{"formula": "Be₄NaSb₃", "sg": "R3̄m", "xc": "PBEsol", "density of states within about 0.2 eV of the Fermi level [states/eV per atom]": 0.124}
{"formula": "La₂Sb₄O₈BrCl", "sg": "I4/mmm", "xc": "r2SCAN", "computed band gap [eV]": 0.84}
{"formula": "ScRhGeAl₄", "sg": "P4/mmm", "xc": "PET-OMat-S (machine-learned potential)", "elastic constant C44 [GPa]": 42.25, "Poisson's ratio (Hill average)": 0.284, "longitudinal speed of sound in a polycrystal [km/s]": 5.850, "transverse speed of sound in a polycrystal [km/s]": 3.214, "elastic Debye temperature [K]": 413.6}
{"formula": "Zn₂Ba₄PNAs₂", "sg": "Pm", "case": "-1% (001) biaxial strain", "xc": "PBEsol", "volume [Å³/atom]": 27.5}
{"formula": "PbBi₂SnO₆", "sg": "R3", "xc": "r2SCAN", "hole mass (harmonic mean over directions) [m_e]": 2.769}
{"formula": "SnClI", "sg": "Pnma", "xc": "vdW-DF2", "mean electron effective mass [m_e]": 0.53}
{"formula": "Ca2NiO4", "sg": "I4/mmm", "case": "spins alternating (110) planes", "xc": "PBEsol", "net magnetic moment [μB/atom]": 0.00}
{"formula": "PtPd₂Y₃Li₃Si₃", "sg": "Cm", "case": "Cm configuration", "xc": "PET-OMAD-S (machine-learned potential)", "transverse speed of sound in a polycrystal [km/s]": 2.080, "elastic Debye temperature [K]": 275.0}